First-principles data

oxygen interstitial close to the SiO₂/Si₃N₄ interface, distance to interface 1 = 5.5 Å, in a-SiO₂, CN(Si) = 2 at q = 0, CN(Si) = 2 at q = -2
functional: r2SCAN meta-GGA
remark: one site in one model; a metastable level in HSE06; not converged with the cell's size; its depth differs with its charge; the same calculation in HSE06 missed its lab check
-1/-2 trap level above the valence band edge of amorphous Si₃N₄: 0.93 eV

formation of Mo(NH₂)₂Cl₄ from MoCl₄ and N₂H₄ by gas-phase oxidative addition
functional: PW6B95-D3(BJ)//ωB97X-D3(BJ)
remark: the same calculation in ωB97M-V missed its lab check on transition metals' reaction enthalpies; the path may end in a higher isomer of the product
298 K reaction enthalpy: -73.1 kJ/mol

Al + As system (two neutral atoms in free space), for the lowest-energy unrestricted determinant found
functional: scalar-relativistic Hartree-Fock
remark: unlike r2SCAN's
N_α − N_β at R = 0.3 Å: 0.00
N_α − N_β at R = 1.8 Å: 2

amorphous Si₄₂C₁₀O₆₄ cell representing H-free SiOC with 9 at.% C, reaction Si-O + HCl → Si-Cl + H-O of one molecule with one Si-O bond, one bond chosen for a low TS, 1.7 Å long, coordination 3 O + 1 C at the attacked Si and 2 Si at the leaving O, angle at that O 125°
functional: r²SCAN on r²SCAN+rVV10 geometries
remark: not checked against measurements; the glass is a bond-switching model
insertion energy of the intact molecule from the gas phase to a site beside the bond in the empty glass: -0.23 eV

amorphous 5:1:3 indium-gallium-zinc oxide, Ga atom (neighbours O at 1.94, 1.97, 2.00, 2.02, 2.06 and 2.20 Å; nearest metal Zn at 2.87 Å), no defects, quench #4
functional: LAK ΔSCF on r²SCAN geometries
remark: not checked against measurements; a learned potential made the glass
Ga 2p core-level binding energy shift relative to the Ga average in the defect-free film: -0.17 eV

tetragonal (P42/nmc) ZrO₂:Sc with Sc at a cation-site fraction of 6.25% and compensating V_O at an O-site fraction of 1.56%, ε_xx = ε_yy = 0% referred to the polar phase's (001) plane, this phase's own lowest-energy orientation, one SQS realization, Zr₃₀Sc₂O₆₃
functional: r²SCAN+rVV10
remark: this method missed its lab check
ΔE vs. polar Pca21 film: 17.9 meV per formula unit

Ti at the Σ5 (310)[001] symmetric tilt grain boundary in fcc Cu, substituting on the most open Cu site, one solute atom per 0.81 nm²
functional: r2SCAN meta-GGA
remark: this method missed its lab check
solute segregation energy, referenced to a substitutional site in bulk Cu (negative values favour segregation): -0.82 eV

otherwise H-covered 4H-SiC(11-20), loss peak (mostly the Si-H stretch of SiH bonded to three C; the lower in wavenumber of 2 such) in the infrared difference spectrum (after less before, reacting groups only, field normal to the surface, 20 cm-1 line width) of the step SiH4(g) → SiH3* + H* (at two bonded surface atoms (bare Si and bare C)), 1.1 nm² cell
functional: r²SCAN+rVV10
remark: the product may have lower forms
ω_harm: 2136 cm-1